At the PBE0-D3(BJ)//ωB97X-D3(BJ) level, gaseous MnCp(CO)2(NH3)⁺ (doublet, cation of: amminedicarbonyl(cyclopentadienyl)manganese) shows an electronic energy of the sextet relative to the doublet of 0.61 eV.